Calculations on V_O near an interface of HfO<sub>2</sub>/SiO<sub>2</sub>/Si(001) (2.6 Å into the amorphous SiO2 from interface 3, the second interface of SiO2 with HfO2, at a site bonded to 1 Hf + 1 Si) with HISS (remark: one site in one model; the same calculation in HSE06 missed its lab check) yield a transition level above valence band of Si (+2/0) of 0.54 eV.
Calculations on a Si dangling bond (backed by three Si, a centre of the Pb family) near the interface of SiO<sub>2</sub>/Si(111) (model 2) (at a depth of 1.1 Å in the Si from interface 2) with HSE06 (remark: one site in one model; this method failed its lab check) yield a transition level above valence band of Si (+1/0) of 0.14 eV, a transition level below conduction band of Si (+1/0) of 0.99 eV, a transition level above valence band of amorphous SiO2 (+1/0) of 3.73 eV, a transition level below conduction band of amorphous SiO2 (+1/0) of 3.74 eV, a transition level above valence band of Si (0/-1) of 0.99 eV and a transition level below conduction band of Si (0/-1) of 0.13 eV.
Calculations on a near-interfacial V_Si center in a HfO<sub>2</sub>-on-Si(001) stack (at a depth of 3.1 Å in the Si from interface 1, between its upper (001) surface and HfO<sub>2</sub>, site bound to 4 Si) with HSE06 (remark: one site in one model; includes a wider rearrangement of the stack; the carrier is trapped on other atoms nearby; this method missed its lab check) yield a transition level above valence band of Si (+1/0) of 0.77 eV, a transition level below conduction band of Si (+1/0) of 0.35 eV, a transition level above valence band of amorphous HfO2 (+1/0) of 2.98 eV and a transition level below conduction band of amorphous HfO2 (+1/0) of 2.57 eV.
With HISS, we obtain for N_2O≡Si dangling bond near the Si(001)/Si<sub>4</sub>O<sub>5</sub>N<sub>2</sub> interface (4.1 angstroms inside the Si<sub>4</sub>O<sub>5</sub>N<sub>2</sub> (amorphous) from interface 1) (remark: one site in one model; one charge is only metastable; the same calculation in HSE06 missed its lab check) a transition level above valence band of Si (0/-1) of 1.68 eV.
With r²SCAN, we obtain for V_N defect in the interface region of Si<sub>3</sub>N<sub>4</sub> on Si(001) (3-coordinated site (all Si) in amorphous Si<sub>3</sub>N<sub>4</sub>, 0.3 Å away from interface 1) (remark: one site in one model; one charge is only metastable; a nearby site is lower; a lower state of another sort isn't counted; the carrier is trapped on other atoms nearby; the defect moves or rebonds away from this site; not converged with the cell's size; the same calculation in HSE06 missed its lab check) a transition level above valence band of Si (+1/0) of -0.28 eV.
Calculations on the H interstitial near the interfaces of a Hf<sub>0.5</sub>Zr<sub>0.5</sub>O<sub>2</sub>/SiO<sub>2</sub>/Si(001) gate stack (4.8 Å into the amorphous Hf0.5Zr0.5O2 from interface 2, the first interface of SiO2 with Hf0.5Zr0.5O2, bonded to 1 O at charge +1, bonded to 1 Hf + 2 Zr at charge -1) with r²SCAN (remark: one site in one model; one charge is only metastable; the H stays a proton, with its electrons on the stack's own atoms; the same calculation in HSE06 missed its lab check) yield a transition level above valence band of Si (+1/0) of 0.95 eV and a transition level above valence band of Si (0/-1) of -1.05 eV.